gas-phase negative ion formation via e⁻ + SiFBrI → SiBrI⁻ + F | r²SCAN-D4//ωB97X-D3(BJ) (remark: not checked against measurements) | thermochemical threshold energy at 0 K: 3.14 eV